DFT results

O-vacancy defect near the interface of an amorphous SiO2 film on amorphous InGaZnO4, 6.3 Å into the amorphous InGaZnO4 from interface 2, total charge +1, reaction: H in the O vacancy → the vacancy + H on a nearby anion by r2SCAN + harmonic transition-state theory (remark: one path at one site in one model; only H's modes are counted; no tunnelling; not checked against measurements) -> forward kinetic isotope effect, kH/kD, at 125 °C 1.8, forward kinetic isotope effect, kH/kD, at 400 °C 1.6, kinetic isotope effect on the reverse rate constant, kH/kD, at 125 °C 5.0, kinetic isotope effect on the reverse rate constant, kH/kD, at 400 °C 2.6
a regular Ga-O bond near the interface of amorphous Al2O3 on amorphous InGaZn4O7, 0.3 Å into the amorphous InGaZn4O7 from interface 1, total charge 0, reaction: Ga-O + H2 → Ga-H + H-O by r2SCAN + harmonic transition-state theory (remark: one path at one site in one model; an end point may not be fully relaxed; only H's modes are counted; no tunnelling; not checked against measurements) -> forward kinetic isotope effect, kH/kD, at 125 °C 2.3, forward kinetic isotope effect, kH/kD, at 400 °C 2.1
regular network In-O bond near the interface of a-InGaZnO4 with an a-Al2O3 overlayer, 2.0 Å into the amorphous InGaZnO4 from interface 1, total charge 0, reaction: In-O + NH3 → In-NH2 + H-O by r2SCAN + harmonic transition-state theory (remark: one path at one site in one model; the bonds that change differ from those named; an end point may not be fully relaxed; more than one step, with one saddle converged; only H's modes are counted; no tunnelling; not checked against measurements) -> forward kinetic isotope effect, kH/kD, at 125 °C 4.2, forward kinetic isotope effect, kH/kD, at 400 °C 2.5
an O dangling bond (backed by one Si) near the interface of SiO2 on the polar faces of 4H-SiC, 3.3 Å into the amorphous SiO2 from interface 1, the Si face, (0001), of 4H-SiC against SiO2, total charge 0, reaction: O-H + H′2 → O-H′ + HH′ by r2SCAN + harmonic transition-state theory (remark: one path at one site in one model; only H's modes are counted; no tunnelling; the same calculation in HSE06 missed its lab check) -> forward kinetic isotope effect, kH/kD, at 125 °C 1.4, forward kinetic isotope effect, kH/kD, at 400 °C 1.7, kinetic isotope effect on the reverse rate constant, kH/kD, at 125 °C 1.4, kinetic isotope effect on the reverse rate constant, kH/kD, at 400 °C 1.7
O vacancy near the interface of HfO2 on SiO2 on Si(001), 2.1 Å into the amorphous SiO2 from interface 3, the second interface of SiO2 with HfO2, total charge 0, reaction: Si-Si + H2 → Si-H + H-Si by r2SCAN + harmonic transition-state theory (remark: one path at one site in one model; only H's modes are counted; no tunnelling; not checked against measurements) -> forward kinetic isotope effect, kH/kD, at 125 °C 1.7, forward kinetic isotope effect, kH/kD, at 400 °C 1.8, kinetic isotope effect on the reverse rate constant, kH/kD, at 125 °C 2.5, kinetic isotope effect on the reverse rate constant, kH/kD, at 400 °C 1.8
Si DB backed by three Si atoms near the Si(001)/Al2O3 interface, 0.9 Å into the Si from interface 1, the upper (001) face of Si against Al2O3, total charge 0, reaction: Si-H + H′2 → Si-H′ + HH′ by r2SCAN + harmonic transition-state theory (remark: one path at one site in one model; more than one step, with one saddle converged; only H's modes are counted; no tunnelling; the same calculation in HSE06 missed its lab check) -> forward kinetic isotope effect, kH/kD, at 125 °C 2.9, forward kinetic isotope effect, kH/kD, at 400 °C 2.4, kinetic isotope effect on the reverse rate constant, kH/kD, at 125 °C 2.9, kinetic isotope effect on the reverse rate constant, kH/kD, at 400 °C 2.4
O vacancy near the HfO2/SiO2/Si0.75Ge0.25(001) interface (Si0.75Ge0.25 strained to Si), 0.3 Å into the Si0.75Ge0.25 from interface 1, the upper (001) face of Si0.75Ge0.25 against SiO2, total charge 0, reaction: Si-Si + H2O → Si-OH + H-Si by r2SCAN + harmonic transition-state theory (remark: one path at one site in one model; only H's modes are counted; no tunnelling; not checked against measurements) -> forward kinetic isotope effect, kH/kD, at 125 °C 4.3, forward kinetic isotope effect, kH/kD, at 400 °C 2.4, kinetic isotope effect on the reverse rate constant, kH/kD, at 125 °C 1.9, kinetic isotope effect on the reverse rate constant, kH/kD, at 400 °C 1.6
N dangling bond bonded to three Ga, close to the interface of Si3N4 on polar GaN faces, 0.8 Å into the GaN from interface 2, the N face, (000-1), of GaN against Si3N4, total charge 0, reaction: N-H → bare N + H on a nearby anion by r2SCAN + harmonic transition-state theory (remark: one path at one site in one model; only H's modes are counted; no tunnelling; not checked against measurements) -> forward kinetic isotope effect, kH/kD, at 125 °C 3.9, forward kinetic isotope effect, kH/kD, at 400 °C 2.4, kinetic isotope effect on the reverse rate constant, kH/kD, at 125 °C 3.7, kinetic isotope effect on the reverse rate constant, kH/kD, at 400 °C 2.3
SiO2 on Si0.75Ge0.25(001) strained to Si, Si dangling bond (backed by two Si and one Ge, a centre of the Pb family) near the interface, 0.9 Å into the Si0.75Ge0.25 from interface 1, total charge 0, reaction: Si-H → H in one of that atom's back bonds by r2SCAN + harmonic transition-state theory (remark: one path at one site in one model; only H's modes are counted, with one too many at the saddle; no tunnelling; the same calculation in HSE06 missed its lab check) -> forward kinetic isotope effect, kH/kD, at 125 °C 1.0, forward kinetic isotope effect, kH/kD, at 400 °C 1.0
regular Ga-O bond near the interface of amorphous SiO2 on β-Ga2O3(010), 1.5 Å into the β-Ga2O3 from interface 1, total charge 0, reaction: Ga-O + H2 → Ga-H + H-O by r2SCAN + harmonic transition-state theory (remark: one path at one site in one model; only H's modes are counted; no tunnelling; not checked against measurements) -> forward kinetic isotope effect, kH/kD, at 125 °C 1.3, forward kinetic isotope effect, kH/kD, at 400 °C 1.5, kinetic isotope effect on the reverse rate constant, kH/kD, at 125 °C 1.2, kinetic isotope effect on the reverse rate constant, kH/kD, at 400 °C 1.3
non-defect Si–Si bond near the interface of Si(001) covered by SiO2, 0.2 Å into the amorphous SiO2 from interface 2, total charge 0, reaction: Si-Si + HCl → Si-Cl + H-Si by r2SCAN + harmonic transition-state theory (remark: one path at one site in one model; an end point may not be fully relaxed; more than one step, with one saddle converged; only H's modes are counted; no tunnelling; not checked against measurements) -> forward kinetic isotope effect, kH/kD, at 125 °C 2.8, forward kinetic isotope effect, kH/kD, at 400 °C 2.0
an N vacancy near the interface of Al2O3 on GaN(0001), 1.5 Å into the GaN from interface 1, the Ga face, (0001), of GaN against Al2O3, total charge +1, reaction: the N vacancy + H2 → 2 H on its cations by r2SCAN + harmonic transition-state theory (remark: one path at one site in one model; only H's modes are counted; no tunnelling; not checked against measurements) -> forward kinetic isotope effect, kH/kD, at 125 °C 3.1, forward kinetic isotope effect, kH/kD, at 400 °C 2.4, kinetic isotope effect on the reverse rate constant, kH/kD, at 125 °C 1.5, kinetic isotope effect on the reverse rate constant, kH/kD, at 400 °C 1.4
O vacancy near the interface of monoclinic HfO2(001) on amorphous SiO2, 0.5 Å into the monoclinic HfO2 from interface 2, total charge +1, reaction: H in the O vacancy → the vacancy + H on a nearby anion by r2SCAN + harmonic transition-state theory (remark: one path at one site in one model; only H's modes are counted; no tunnelling; not checked against measurements) -> forward kinetic isotope effect, kH/kD, at 125 °C 2.0, forward kinetic isotope effect, kH/kD, at 400 °C 1.6, kinetic isotope effect on the reverse rate constant, kH/kD, at 125 °C 3.7, kinetic isotope effect on the reverse rate constant, kH/kD, at 400 °C 2.4
SiO2 layer on Si0.5Ge0.5(001) strained to match silicon in-plane, Si dangling bond (backed by two Si and one Ge, a model of the Pb1 centre) near the interface, 1.0 Å into the Si0.5Ge0.5 from interface 1, total charge 0, reaction: Si• + H2 → Si-H + H by r2SCAN + harmonic transition-state theory (remark: one path at one site in one model; only H's modes are counted; no tunnelling; the same calculation in HSE06 missed its lab check) -> forward kinetic isotope effect, kH/kD, at 125 °C 4.3, forward kinetic isotope effect, kH/kD, at 400 °C 2.7, kinetic isotope effect on the reverse rate constant, kH/kD, at 125 °C 1.5, kinetic isotope effect on the reverse rate constant, kH/kD, at 400 °C 1.5
regular network Zn-O bond near the interface of a-InGaZn4O7 with an a-HfO2 overlayer, 1.9 Å into the amorphous InGaZn4O7 from interface 2, total charge 0, reaction: Zn-O + H2 → Zn-H + H-O by r2SCAN + harmonic transition-state theory (remark: one path at one site in one model; may include a change elsewhere in the stack; only H's modes are counted; no tunnelling; not checked against measurements) -> forward kinetic isotope effect, kH/kD, at 125 °C 2.3, forward kinetic isotope effect, kH/kD, at 400 °C 2.1
threefold-coordinated As with a dangling bond (bonded to one Al, one Ga and one In) near the interface of Al2O3 on As-terminated (001) In0.5Ga0.5As, 1.1 Å into the In0.5Ga0.5As from interface 1, the upper As-terminated (001) face of In0.5Ga0.5As against Al2O3, total charge 0, reaction: As-H → bare As + H in a nearby bond by r2SCAN + harmonic transition-state theory (remark: one path at one site in one model; the bonds that change differ from those named; only H's modes are counted; no tunnelling; not checked against measurements) -> forward kinetic isotope effect, kH/kD, at 125 °C 2.7, forward kinetic isotope effect, kH/kD, at 400 °C 1.9, kinetic isotope effect on the reverse rate constant, kH/kD, at 125 °C 2.6, kinetic isotope effect on the reverse rate constant, kH/kD, at 400 °C 1.9